Calculated properties

Within DFT (PBE), HfTi$_{3}$Si$_{4}$ [Pm, monoclinic] (under biaxial strain of -4.5% in the (001) plane) is found to have an average volume per atom of 14.8 Å³ per atom.
Hf$_{2}$TiCN$_{2}$ [Imm2, orthorhombic] (under biaxial strain of +2.25% in the (001) plane) was studied in DFT (r2SCAN), where its average DOS within approximately ±0.2 eV of the Fermi level equals 0.318 states/eV per atom and its average in-plane stress (σ$_{xx}$ + σ$_{yy}$)/2 (tensile > 0) equals 12.41 GPa.